When a C interstitial in Ba1 Mg2 O3 [Immm] is calculated with r2SCAN, against HSE06's band edges, the position of the defect's donor level below E_CBM is 2.40 eV, the acceptor ionization energy is 3.83 eV and the depth ΔE of the deepest defect level from the closer of Ec and Ev is 2.30 eV.

When Sn incorporated on the S sublattice in ordered Hg0.4Cd0.6Se0.2S0.8 [I-4m2] is calculated with r2SCAN+rVV10, against HSE06's band edges, the position of the defect's donor level below E_CBM is 0.24 eV, the depth ΔE of the deepest defect level from the closer of Ec and Ev is 0.47 eV, the peak emission energy Eem of the defect is 0.36 eV and the classical energy barrier to non-radiative capture at the defect is 0.09 eV.

We ran r2SCAN, against HSE06's band edges on a Cu interstitial in Ga1 La3 O6 [Cmc21] and found that its position of the defect's donor level below E_CBM is 1.55 eV, its depth ΔE of the deepest defect level from the closer of Ec and Ev is 1.81 eV and its acceptor ionization energy is 3.93 eV.

When Mn incorporated on the vanadium sublattice in magnesium orthovanadate (Mg3V2O8) [Cmce] is calculated with r2SCAN, against HSE06's band edges, the position of the defect's donor level below E_CBM is 3.52 eV, the acceptor ionization energy is 3.57 eV, the depth ΔE of the deepest defect level from the closer of Ec and Ev is 1.44 eV, the peak emission energy Eem of the defect is 2.66 eV and the classical energy barrier to non-radiative capture at the defect is 2.08 eV.

When a H interstitial in F8 O1 Sb2 [C2/c] is calculated with r2SCAN+rVV10, against HSE06's band edges, the position of the defect's donor level below E_CBM is 1.13 eV, the acceptor ionization energy is 4.03 eV, the depth ΔE of the deepest defect level from the closer of Ec and Ev is 1.13 eV and the formation energy of H_i⁺ at the VBM is -3.21 eV.

We ran a hydrogen-like model (on r2SCAN's band mass) on interstitial Zn in bixbyite In2O3 [Ia-3] (remark: a hydrogen-like estimate) and found that its position of the defect's donor level below E_CBM is 0.03 eV and its depth ΔE of the deepest defect level from the closer of Ec and Ev is 0.10 eV.

When interstitial Zn in Bi2O2(SO4) [C2/c] is calculated with r2SCAN, against HSE06's band edges, the position of the defect's donor level below E_CBM is 1.31 eV and the depth ΔE of the deepest defect level from the closer of Ec and Ev is 1.31 eV.

When Sb incorporated on the Si sublattice in Ag1 Cd1 Cu1 Si1 Te4 [I-4] is calculated with r2SCAN+rVV10, against HSE06's band edges, the position of the defect's donor level below E_CBM is 0.63 eV, the acceptor ionization energy is 0.99 eV and the depth ΔE of the deepest defect level from the closer of Ec and Ev is 0.54 eV.

We ran r2SCAN, against HSE06's band edges on B incorporated on the Si sublattice in α-calcium silicon nitride and found that its position of the defect's donor level below E_CBM is 3.59 eV, its depth ΔE of the deepest defect level from the closer of Ec and Ev is 1.16 eV, its acceptor ionization energy is 1.16 eV, its classical energy barrier to non-radiative capture at the defect is 1.83 eV and its acceptor-related photoluminescence band maximum ħω_max is 2.67 eV.

We ran r2SCAN+rVV10, against HSE06's band edges on a Cl interstitial in tetradymite-type Bi2Te2Se [R-3m] and found that its position of the defect's donor level below E_CBM is 0.22 eV, its acceptor ionization energy is 0.49 eV and its depth ΔE of the deepest defect level from the closer of Ec and Ev is 0.22 eV.

We ran r2SCAN, against HSE06's band edges on Cu on Ag's site in Ag2CdSiS4 [Pmn21] and found that its position of the defect's donor level below E_CBM is 2.00 eV, its depth ΔE of the deepest defect level from the closer of Ec and Ev is 0.20 eV, its peak emission energy Eem of the defect is 1.78 eV and its classical energy barrier to non-radiative capture at the defect is 3.65 eV.

We ran r2SCAN, against HSE06's band edges on interstitial F in MgMo2O7 [P21/c] and found that its position of the defect's donor level below E_CBM is 3.85 eV, its acceptor ionization energy is 1.92 eV and its depth ΔE of the deepest defect level from the closer of Ec and Ev is 1.92 eV.

We ran r2SCAN, against HSE06's band edges on interstitial N in Cu2CdSnSe3S [Cm] and found that its position of the defect's donor level below E_CBM is 0.33 eV and its depth ΔE of the deepest defect level from the closer of Ec and Ev is 0.33 eV.

We ran a hydrogen-like model (on r2SCAN+rVV10's band mass) on interstitial Na in MgHg3Se4 [P-43m] (remark: a hydrogen-like estimate) and found that its position of the defect's donor level below E_CBM is 0.00 eV and its depth ΔE of the deepest defect level from the closer of Ec and Ev is 0.00 eV.

When a S interstitial in Ca3 Mo1 O6 [R-3] is calculated with r2SCAN, against HSE06's band edges, the position of the defect's donor level below E_CBM is 1.34 eV and the depth ΔE of the deepest defect level from the closer of Ec and Ev is 1.62 eV.

We ran r2SCAN, against HSE06's band edges on Fe incorporated on the vanadium sublattice in α-zinc pyrovanadate and found that its position of the defect's donor level below E_CBM is 2.72 eV, its acceptor ionization energy is 2.09 eV and its depth ΔE of the deepest defect level from the closer of Ec and Ev is 1.94 eV.

We ran a hydrogen-like model (on r2SCAN's band mass) on a Be interstitial in 3C-silicon carbide (remark: a hydrogen-like estimate) and found that its position of the defect's donor level below E_CBM is 0.04 eV and its depth ΔE of the deepest defect level from the closer of Ec and Ev is 0.17 eV.

We ran r2SCAN, against HSE06's band edges on Fe incorporated on the In sublattice in Ca3 In2 O6 [Pmc21] and found that its position of the defect's donor level below E_CBM is 2.58 eV, its depth ΔE of the deepest defect level from the closer of Ec and Ev is 1.22 eV and its acceptor ionization energy is 3.09 eV.

When a Te vacancy in Al2 Ge1 Te1 [I-42d] is calculated with r2SCAN, against HSE06's band edges, the position of the defect's donor level below E_CBM is 1.04 eV, the acceptor ionization energy is 1.15 eV and the depth ΔE of the deepest defect level from the closer of Ec and Ev is 0.59 eV.

We ran r2SCAN, against HSE06's band edges on Al on Ge's site in Sr2GeO4 [Pna21] and found that its position of the defect's donor level below E_CBM is 4.10 eV.

When a Be interstitial in La2 O4 [C2/m] is calculated with r2SCAN, against HSE06's band edges, the position of the defect's donor level below E_CBM is 3.49 eV and the depth ΔE of the deepest defect level from the closer of Ec and Ev is 1.79 eV.

We ran r2SCAN, against HSE06's band edges on a H interstitial in La3 O6 Y1 [R-3] and found that its position of the defect's donor level below E_CBM is 2.10 eV, its acceptor ionization energy is 3.28 eV, its depth ΔE of the deepest defect level from the closer of Ec and Ev is 2.10 eV and its defect formation energy of the +1 hydrogen interstitial at the valence band edge with respect to gaseous H2 is -1.91 eV.

We ran r2SCAN, against HSE06's band edges on interstitial F in ZnTa2O6 [Pbcn] and found that its position of the defect's donor level below E_CBM is 2.67 eV, its depth ΔE of the deepest defect level from the closer of Ec and Ev is 1.98 eV and its acceptor ionization energy is 1.98 eV.

When a H interstitial in Ag1 Cu1 Hg1 Se4 Si1 [I-4] is calculated with a hydrogen-like model (on r2SCAN's band mass) (remark: a hydrogen-like estimate), the position of the defect's donor level below E_CBM is 0.01 eV and the depth ΔE of the deepest defect level from the closer of Ec and Ev is 0.01 eV.

We ran r2SCAN, against HSE06's band edges on interstitial Mg in wurtzite-stannite Cu2HgGeS4 [Pmn21] and found that its position of the defect's donor level below E_CBM is 0.23 eV and its depth ΔE of the deepest defect level from the closer of Ec and Ev is 0.23 eV.

When a Cl interstitial in Al4 O7 Sn1 [Pmn21] is calculated with r2SCAN, against HSE06's band edges, the position of the defect's donor level below E_CBM is 2.34 eV, the acceptor ionization energy is 2.33 eV and the depth ΔE of the deepest defect level from the closer of Ec and Ev is 2.33 eV.

We ran a hydrogen-like model (on r2SCAN's band mass) on a Na interstitial in Ag3 S4 Sb1 [Pmn21] (remark: a hydrogen-like estimate) and found that its position of the defect's donor level below E_CBM is 0.02 eV and its depth ΔE of the deepest defect level from the closer of Ec and Ev is 0.02 eV.

When Mn on Mg's site in MgGeTeO6 [P-31c] is calculated with r2SCAN, against HSE06's band edges, the position of the defect's donor level below E_CBM is 2.61 eV and the depth ΔE of the deepest defect level from the closer of Ec and Ev is 2.12 eV.

We ran r2SCAN+rVV10, against HSE06's band edges on a Ni interstitial in As2 Bi4 Se3 [P-3m1] and found that its position of the defect's donor level below E_CBM is 0.23 eV and its depth ΔE of the deepest defect level from the closer of Ec and Ev is 0.23 eV.

When a Cl interstitial in In6 Mo1 O12 [R-3] is calculated with r2SCAN, against HSE06's band edges, the position of the defect's donor level below E_CBM is 2.17 eV, the depth ΔE of the deepest defect level from the closer of Ec and Ev is 1.50 eV and the acceptor ionization energy is 1.50 eV.

We ran r2SCAN, against HSE06's band edges on a H interstitial in cubic pyrochlore calcium pyrotantalate and found that its position of the defect's donor level below E_CBM is 0.66 eV, its acceptor ionization energy is 3.10 eV, its depth ΔE of the deepest defect level from the closer of Ec and Ev is 0.66 eV and its defect formation energy of the +1 hydrogen interstitial at the valence band edge with respect to gaseous H2 is -1.76 eV.

We ran a hydrogen-like model (on r2SCAN's band mass) on a H interstitial in bismuth oxytelluride (Bi2O2Te) [I4/mmm] (remark: a hydrogen-like estimate) and found that its position of the defect's donor level below E_CBM is 0.00 eV and its depth ΔE of the deepest defect level from the closer of Ec and Ev is 0.00 eV.